Crystal & Symmetry & Functional & Calculated band gap with spin-orbit coupling [eV] \\
\hline
PaCu₂Sn & P6₃/mmc, hexagonal & r²SCAN & 0.00 \\